Computed values

Within r2SCAN meta-GGA, Zr27PTe26 [P-6m2] is found to have a bulk modulus B0 of 101 GPa. copper(I) oxide [Pn3̄m, cubic] was studied in r2SCAN+U, where its bulk modulus B0 equals 120 GPa. In experiments on it, the bulk modulus is 111.96 GPa (Cu2O type, adiabatic, Hill average from single-crystal elastic constants, ultrasonic pulse). AlMn₈Zr₂Hf [P3m1, trigonal] was studied in r2SCAN meta-GGA, where its bulk modulus B0 equals 80 GPa. Sn₂Zn₂SbAs₃ [C2, monoclinic] was studied in r2SCAN+rVV10, where its bulk modulus B0 equals 60 GPa. Within r2SCAN meta-GGA, S12A7 [P1, triclinic] is found to have a bulk modulus B0 of 96 GPa. Sc₃SbO₆ [R3̄, rhombohedral] was studied in r2SCAN meta-GGA, where its bulk modulus B0 equals 163 GPa. Mg7Cd [P-6m2] was studied in r2SCAN meta-GGA, where its bulk modulus B0 equals 42 GPa. Within r2SCAN+rVV10, Pd2AuTe6 [P-31m] is found to have a bulk modulus B0 of 65 GPa. Rh₄HfMg₃ [P4/mmm, tetragonal] was studied in r2SCAN meta-GGA, where its bulk modulus B0 equals 146 GPa. Y2InSe [P63/mmc] was studied in r2SCAN+rVV10, where its bulk modulus B0 equals 69 GPa. Within r2SCAN+rVV10, CaB12 [Fm-3m] is found to have a bulk modulus B0 of 207 GPa. Mo₁₂VIn₁₁O₄₈ [Cmmm, orthorhombic] was studied in r2SCAN+U, where its bulk modulus B0 equals 210 GPa. Within r2SCAN+rVV10, La₃GeTe₂ [Immm, orthorhombic] is found to have a bulk modulus B0 of 60 GPa. Within r2SCAN meta-GGA, Rh₂B [Pnma, orthorhombic] is found to have a bulk modulus B0 of 229 GPa. MnCaB₂O₅ [P2₁/c, monoclinic] was studied in r2SCAN+U, where its bulk modulus B0 equals 105 GPa. W₄SrO₁₂ [Im3̄m, cubic] was studied in DFT (PBEsol), where its bulk modulus B0 equals 241 GPa. Within r2SCAN meta-GGA, Al₁₄Mg₃O₂₄ [Cm, monoclinic] is found to have a bulk modulus B0 of 201 GPa. CrMgNa₂F₇ weberite was studied in r2SCAN+U, where its bulk modulus B0 equals 66 GPa. Within r2SCAN meta-GGA, TaRuO₄ [Cmmm, orthorhombic] is found to have a bulk modulus B0 of 251 GPa. 2H-tantalum disulfide was studied in r2SCAN+rVV10, where its bulk modulus B0 equals 53 GPa. Within r2SCAN+rVV10, rubidium tungstate [C2/m, monoclinic] is found to have a bulk modulus B0 of 30 GPa. GaCo₅ [C2/m, monoclinic] was studied in r2SCAN meta-GGA, where its bulk modulus B0 equals 189 GPa. Within r2SCAN meta-GGA, orthorhombic antiperovskite Ba₃SiO is found to have a bulk modulus B0 of 41 GPa. Within r2SCAN+rVV10, Al₂RhMn [P4/mmm, tetragonal] is found to have a bulk modulus B0 of 136 GPa. HgAg₂GeSe₂S₂ [Pc, monoclinic] was studied in r2SCAN meta-GGA, where its bulk modulus B0 equals 49 GPa. AuZr₃S [Cmcm, orthorhombic] was studied in r2SCAN+rVV10, where its bulk modulus B0 equals 138 GPa. Within r2SCAN+D4, Zn₂Si₂As₃P [C2, monoclinic] is found to have a bulk modulus B0 of 83 GPa. RhTa₅ [Cmmm, orthorhombic] was studied in r2SCAN meta-GGA, where its bulk modulus B0 equals 221 GPa. Within r2SCAN meta-GGA, InAuMg [F4̄3m, cubic] is found to have a bulk modulus B0 of 74 GPa. In₄AgBa [Cmcm, orthorhombic] was studied in r2SCAN meta-GGA, where its bulk modulus B0 equals 44 GPa. Within r2SCAN meta-GGA, CoV₃ [Pm3̄n, cubic] is found to have a bulk modulus B0 of 229 GPa. ZrTl₂Te₃ [P2₁/m, monoclinic] was studied in r2SCAN+rVV10, where its bulk modulus B0 equals 29 GPa.